At the HSE06 level, the Zn$_{\mathrm{Al}}$ defect in ordered AlSb$_{0.125}$As$_{0.875}$ (F$\bar{4}$3m) (ordered alloy, 16e Wyckoff site, mixed As3Sb1 coordination shell, average bond length 2.49 Å) shows a r$_{min}$(Zn–As), charge state q = 0 of 2.42 Å, a Δr(Zn) from the lattice site, q = 0 of 0.16 Å, a r$_{min}$(Zn–As), charge state q = -1 of 2.46 Å and a Δr(Zn) from the lattice site, q = -1 of 0.04 Å.

At the r2SCAN+rVV10 level, the etch step SF4(g) → 2 F (each on 1 In) + SF2 (on 1 P) (SF4 breaking its S-F bond) on pristine InP(110) surface (1.47 nm² surface cell) shows a ZPE(product) − ZPE(separated reactants) of -0.04 eV.

According to CCSD(T)//ωB97X-D3(BJ), the gas-phase formation of Ru(NH$_{2}$)$_{3}$Cl and HCl from Ru(NH$_{2}$)$_{2}$Cl$_{2}$ and NH$_{3}$ by protonolysis (remark: the same calculation in ωB97M-V missed its lab check on transition metals' reaction enthalpies) has a heat of reaction ΔH at 298 K of 45.7 kJ/mol.

At the optB86b-vdW on r2SCAN geometries level, vacancy-mediated migration of gallium in TiRu (Pm$\bar{3}$m) (Ti-site substitutional–vacancy pair, vacancy also on the Ti site) (remark: the same calculation in r2SCAN missed its lab check; an upper bound) shows an E$_{a}$ for diffusion at constant c$_{v}$ of 2.81 eV.

At the r2SCAN+rVV10 level, a stepped Pt(100) surface with a single Mn adatom at a close-packed step (remark: this method missed its lab check on metal adatoms; the program warned about an electronic state) shows a ΔE$_{ads}$ at the bottom of the step, from the free atom (negative for exothermic adsorption) of -5.201 eV.

According to ωB97X-D3(BJ), the encounter complex in the gas-phase protolytic reaction of VCl$_{4}$ with CH$_{3}$OH yielding V(CH$_{3}$O)Cl$_{3}$ and HCl (multiplicity: doublet) has a H-Cl bond distance (bond that forms during the reaction) of 2.57 Å and a Mayer bond index of the H-Cl bond that the reaction creates of 0.03.

According to LAK on r2SCAN geometries, an O atom (bonded to 2 In and 1 Ga at 1.85 to 2.13 Å) in amorphous indium gallium zinc oxide with an atomic ratio of In:Ga:Zn = 3:1:1 (quenched, defect-free, sample ID 5) (remark: such values missed their lab check; a learned potential made the glass; the sign means little, as η is near 1) has a ¹⁷O quadrupole coupling constant (C_Q) of -3.36 MHz.

According to PBEsol, the band of the antisymmetric deformation of CH3 bonded to O (6 modes per cell) at the reacting site after the step Hf-O-H* + Ti(OMe)4 → Hf-O-Ti(OMe)3* + MeOH (earlier: HfCl4 binds at O-H and loses Cl as HCl, then H2O replaces the grafted group's Cl with OH, releasing HCl (three times)) on (101) surface of α-cristobalite SiO$_{2}$ with 4.9 Q³ silanols/nm² (cell area 1.6 nm²) (remark: not checked against measurements; the product may have lower forms; rough, from few k-points) has an I$_{IR}$ per cell (in-plane, x + y) of 34 km/mol.

At the binary-encounter-Bethe (BEB) theory on G0W0 levels//ωB97X-D3(BJ) level, gaseous Fe(OH)(Me-amd) (name: (N,N'-dimethylacetamidinato)(hydroxo)iron) (remark: not checked against measurements) shows a total ionization cross section at an incident electron energy of 50 eV of 19.7 Å², a total ionization cross section at an incident electron energy of 70 eV of 21.3 Å², a total ionization cross section at an incident electron energy of 100 eV of 21.2 Å², a total ionization cross section at an incident electron energy of 200 eV of 17.7 Å², a total ionization cross section at an incident electron energy of 500 eV of 10.9 Å² and a total ionization cross section at an incident electron energy of 1000 eV of 6.72 Å².

According to r2SCAN molecular dynamics, the recoil ejection of Si2Br5 from the surface of Br-modified Si(100) (13.5 Br atoms/nm² added to the clean p(2×2) buckled-dimer surface) (1.925 eV center-of-mass recoil of Si$_{2}$Br$_{5}$ along the outward normal, with its Si atom 3.48 Å below the highest atom and 1 Si-Si bond to the substrate, cell area 1.18 nm², T = 0 K, one trajectory) (remark: may be off, as the trajectory didn't conserve energy well) has a maximum atomic displacement in the slab as the Si$_{2}$Br$_{5}$ clears the surface of 2.39 Å.

According to r2SCAN, Rh on Ir's site in IrAl (Pm-3m) (remark: not checked against measurements; the ideal crystal is unstable in this method) has a solution energy of Rh relative to bulk Rh and bulk Ir of -0.28 eV.

According to r2SCAN ΔSCF on r2SCAN+rVV10 geometries, a Mo atom (in ClMoO2; bonded to 2 O and Cl, and to 2 O of the surface) of reacted MoO2Cl2 (split into ClMoO2 (on Ga and O) and Cl (on Ga)) on bare (010) β-Ga$_{2}$O$_{3}$ (adsorbate coverage of 0.73 per nm²) (remark: not checked against measurements; the surface is metastable, as it has a lower form; other products may be lower; less sure, as electrons probably drifted into a level that the hole pulls down; less sure for a transition metal in a compound) has a Mo 3d5/2 core-level shift (CLS) referenced to Mo with 2 O and 2 Cl neighbors in the free MoO$_{2}$Cl$_{2}$ molecule of -1.28 eV and a final-state (relaxation) contribution to the Mo 3d5/2 binding-energy shift vs Mo bound to 2 O and 2 Cl in gaseous MoO$_{2}$Cl$_{2}$ of -1.71 eV.

According to r2SCAN, an extra O atom in amorphous W39Si23N38 (in one cell, at the highest saddle of the easiest endless path, with nearby atoms Si 1.70, Si 1.81, N 2.34 Å away) (remark: a learned potential made the glass; no mode is imaginary here, as the unstable one also moves the host) has a wavenumber of the lowest of three localised oxygen modes in a rigid host of 266 1/cm, a frequency of the second-lowest of the three oxygen vibrational modes with the host held fixed of 532 1/cm and a ν$_{max}$ of the three O modes (host fixed) of 645 1/cm.

At the RPBE on rescaled r2SCAN geometries level, P bound to the Ir vacancy in IrO$_{2}$ (P4$_{2}$/mnm) (phosphorus with 6 O in its first coordination shell) (remark: not checked against measurements) shows an interstitial P–vacancy binding energy without zero-point correction (positive = attractive) of 5.68 eV and a trapping energy of interstitial phosphorus at the vacancy (positive if trapping is favourable, including r2SCAN zero-point energy) of 5.72 eV.

At the PBEsol ΔSCF on HSE06 geometries level, an O atom (bonded to 2 Si at 1.61 to 1.66 Å with an angle of 122°; 4.2 Å from the defect's centre; 1.6 Å into the amorphous SiO2 from the interface) at an O vacancy (charge +2; 0.4 Å into the orthorhombic Hf0.5Zr0.5O2 from the interface) in a stack of o-Hf$_{0.5}$Zr$_{0.5}$O$_{2}$(100)/a-SiO$_{2}$ heterostructure (remark: atoms' shifts narrowly missed their lab check; one small model of the interface; the alloy is an ordered stand-in) shows an O 1s BE shift vs. the same atom without the defect of 2.48 eV, an initial-state component of the O 1s CLS vs. the same atom in the defect-free cell of 1.95 eV and a final-state contribution to the O 1s core-level shift relative to the same atom without the defect of 0.53 eV.

At the PBEsol ΔSCF on HSE06 geometries level, an O atom (bonded to 3 Al at 1.78 to 2.08 Å; 1.9 Å from the defect's centre; 2.5 Å into the amorphous Al2O3 from the interface at the C face (000-1) of 4H-SiC) at an O vacancy (charge +2; 2.1 Å into the amorphous Al2O3 from the interface at the C face (000-1) of 4H-SiC) in a stack of 4H-SiC(0001)/Al$_{2}$O$_{3}$ interface structure (remark: atoms' shifts narrowly missed their lab check; one small model of the interface; includes a wider rearrangement of the stack) shows an O 1s BE shift vs. the same atom without the defect of 0.85 eV, an initial-state component of the O 1s CLS vs. the same atom in the defect-free cell of 1.36 eV and a final-state contribution to the O 1s core-level shift relative to the same atom without the defect of -0.51 eV.

According to r2SCAN, an In atom (bonded to 6 O; 3.99 Å from the defect) at an O vacancy holding one H (charge +1; as H on metal; the missing O was bonded to 3 In and 1 Zn; nearest metals In at 2.0 Å, In at 2.3 Å, Zn at 2.6 Å, In at 2.7 Å and In at 3.6 Å) in In-Zn-O in the amorphous phase (In:Zn at. ratio 1:3) (remark: such values missed their lab check, which had only other elements; a learned potential made the glass) has a ¹¹⁵In nuclear quadrupole coupling constant (C_Q) of -193 MHz and an asymmetry parameter of the nuclear quadrupole interaction of 0.61.

According to r2SCAN+rVV10, an isolated Al atom on a graphene sheet under 1.5% in-plane biaxial tensile strain (remark: this method missed its lab check on metal adatoms) has an energy of adsorption from the free atom (negative for stable adsorption) of -1.139 eV.

At the r2SCAN+rVV10 level, the etch step (*Ge)GeHF2 + H2O(g) → *GeH + GeHF2(OH)(g) (H2O breaking the last Ge-Ge back bond) on (111)-oriented germanium in which every top surface atom carries one H atom (1.25 nm² surface cell) shows a Ge-O distance at the transition state (a bond that the reaction forms) of 1.89 Å, a Ge-H distance at the transition state (a bond that the reaction forms) of 1.95 Å, an oxygen–hydrogen separation in the transition state for the bond that breaks of 1.16 Å, a TS bond distance of the Ge–Ge bond cleaved in the reaction of 3.08 Å and a lower bound on the imaginary frequency of the transition state of 841 1/cm.

At the rev-vdW-DF2 level, the reaction SiH2I2* → SiH2I* + I* on Si-terminated C54-TiSi2(111) precovered with 3.7 N(CH3)2 per nm² (1.36 nm² cell) (remark: this method missed its lab check on clean surfaces' barriers; the layer rearranges into a higher form than its reference, and a lower one may exist; any barrier to entering the layer is left out) shows a saddle-point energy with respect to the gaseous reactant of 0.19 eV.

At the PBEsol on HSE06 geometries level, the (La$_{\mathrm{Hf}}$–W$_{\mathrm{Hf}}$) defect complex in ordered Hf$_{0.5}$Zr$_{0.5}$O$_{2}$ (Pc) (polar orthorhombic phase, Hf/Zr in alternating (001) planes, q = -1, S = 1, approx. C1 symmetry) shows a sum of Hf atomic spin populations of 0.03 electrons, a sum of La atomic spin populations of 0.01 electrons, a sum of O atomic spin populations of 0.47 electrons, a sum of W atomic spin populations of 1.37 electrons and a sum of Zr atomic spin populations of 0.12 electrons.

At the r2SCAN level, a Ga atom (bonded to 6 O; to 5 O without the defect; 3.99 Å from the defect) at an O vacancy (charge 0; the missing O was bonded to 1 In and 2 Zn; nearest metals Zn at 1.8 Å, In at 1.8 Å, Zn at 1.8 Å, In at 3.4 Å and In at 3.4 Å) in amorphous indium gallium zinc oxide with an atomic ratio of In:Ga:Zn = 1:3:2 (remark: not checked against measurements; a learned potential made the glass; with the core hole its sign may differ) shows a Ga 1s binding energy shift in the initial-state approximation, relative to the Ga mean in the pristine film of -0.04 eV and an initial-state chemical shift of the Ga 1s XPS binding energy from the same atom's defect-free value of -0.03 eV.

At the r2SCAN on PBEsol geometries level, randomly distributed substitutional Nb on Mo sites in Mo (Im$\bar{3}$m) (N$_{defects}$/N$_{sites}$ = 25.0/100) shows a rough proportion of the projected density of states (PDOS) at the Fermi energy due to molybdenum of 76 % and a rough proportion of the projected density of states (PDOS) at the Fermi energy due to niobium of 24 %.

At the RPBE on r2SCAN+rVV10 geometries level, a zero-bias MIM junction of FE HfO$_{2}$(001) (Pca2_1) with Au(111) on both sides (8 cation layers, mismatch taken up by straining the fcc Au, abrupt interfaces, no domain walls, P = 0 taken at cubic fluorite) (remark: not checked against measurements; an electrode reconstructed) shows an out-of-plane electric field in the film (negative when opposite to the polarization) of 0.8 MV/cm.